Simulation summary

Ba1 Ca1 H2 Mg2 P2 (Imma) was studied in PBEsol, where its hole mass (harmonic mean over directions) equals 0.872 m_e and its energy of mixing from BaMgPH and CaMgPH in the P4/nmm structure equals 10.21 meV/atom.
Within PBEsol, sodium at the zirconium position (site 1 of 2) in Hf3 N8 Ta1 Zr4 (R-3m) (substitution level 1/8) is found to have a density of states within about 0.4 eV of the Fermi level of 0.288 states/eV per atom.
Within HSE06, niobium at the tantalum position in O6 Sc1 Sr2 Ta1 (C2/m) (substitution level 1/4) is found to have a lattice constant a of 9.838 Å, a lattice constant b of 5.694 Å, a lattice constant c of 5.717 Å, a mean distance from the doped site to its 6 nearest neighbours of 1.980 Å and a change in volume per atom of -0.081 %.
Rb2NiS2 (Immm) was studied in HSE06, where its theoretical band gap equals 2.62 eV.
Within HSE06, the (10-10) surface of Pt2Pd7 (P-62m) (19.7 Å film) is found to have a theoretical band gap of 0.00 eV.
The (100) surface of Ba2IrO4 (I4/mmm) (4.0 Å film) was studied in SCAN+rVV10, where its work function equals 2.67 eV.
Lanthanum at the yttrium position in Ge1 Rh3 Y2 (R-3m) (substitution level 1/8) was studied in WC, where its density of states within about 0.4 eV of the Fermi level equals 0.523 states/eV per atom.
Cd1 S3 Se2 Zn4 (Immm) was studied in r2SCAN, where its mean distance from Zn to its 6 nearest neighbours equals 2.616 Å.
Within MACE-MPA-0+D3(BJ) (machine-learned potential), phosphorus at the nitrogen position (next to 5 Al and 1 Ga) in Al2 Ga1 N3 (P4/nmm) (substitution level 1/24) is found to have a substitution energy of 4.82 eV.
Within r2SCAN, the (100) surface of LiAgSO4 (I-4) (12.7 Å film) is found to have an electron affinity of 3.65 eV.
A (010)-oriented surface of vanadium(IV) oxide (P-1) (15.0-Å-thick slab) was studied in r2SCAN, where its net magnetic moment equals 0.33 μB/atom.
A (11-20)-oriented surface of Au1 Ni2 Pt1 Sc4 (R-3m) (11.4-Å-thick slab) was studied in r2SCAN+rVV10, where its density of states within about 0.2 eV of the Fermi level equals 0.686 states/eV per atom.
Ag2 Al1 S4 Sb1 (P1) was studied in HISS+SOC (remark: doubtful: it relaxed to a cell whose proportions differ from the given one's by over 8%), where its theoretical widest gap near the Fermi level equals 2.452 eV and its theoretical gap between filled and empty levels equals 2.452 eV.
Cl7 Ga2 I1 Y2 (P1) was studied in rVV10, where its formation energy equals -1.89 eV/atom.
A (001)-oriented surface of Ge1 Mn4 S8 (F-43m) (9.3-Å-thick slab) was studied in r2SCAN, where its net magnetic moment equals 1.21 μB/atom.
Within HSE06, a (110)-oriented surface of Fe1 Mo2 Ta3 (P4/mmm) (4.5-Å-thick slab) is found to have a theoretical band gap of 0.00 eV.
A (10-10)-oriented slab of In2 Rh1 (approximately 13 Å thick, with Al on the outermost In sites) was studied in HSE06, where its density of states within about 0.2 eV of the Fermi level equals 0.324 states/eV per atom.
A (010)-oriented surface of Ag1 Ca6 Pd5 (Cmmm) (7.4-Å-thick slab) was studied in HSE06 (remark: doubtful: it includes the strain energy of another functional's geometry), where its surface energy equals 0.73 J/m2.
Within vdW-DF, Ag1 In1 La1 Sr1 (F-43m) (remark: doubtful: it includes the strain energy of another functional's geometry) is found to have a formation energy of -0.43 eV/atom.
A (010)-oriented slab of Al3 Cu1 Ru2 (thickness ≈ 12 Å, indexed as {110} in the underlying cubic cell, Ir substituted for the outermost Ru) was studied in HSE06, where its density of states within about 0.2 eV of the Fermi level equals 0.264 states/eV per atom.
Within PBEsol, the (110) surface of HfCu2In (Fm-3m) (4.5 Å film) is found to have a density of states within about 0.2 eV of the Fermi level of 0.704 states/eV per atom.
Within HSE06, the (111) surface of Mg2RuH6 (Fm-3m) (7.6 Å film) is found to have an electron affinity of 1.67 eV.
Scandium at the magnesium position in chalcopyrite magnesium silicon arsenide (I-42d) (substitution level 1/16) was studied in HSE06 (remark: doubtful), where its net spin moment of the cell equals 1 μB.
Br6 K1 Na1 Sr2 (R3) was studied in PBEsol, where its elastic constant C33 equals 22.64 GPa, its elastic constant C44 equals 7.77 GPa, its Poisson's ratio (Hill average) equals 0.356, its longitudinal speed of sound in a polycrystal equals 2.826 km/s, its transverse speed of sound in a polycrystal equals 1.337 km/s and its elastic Debye temperature equals 136.3 K.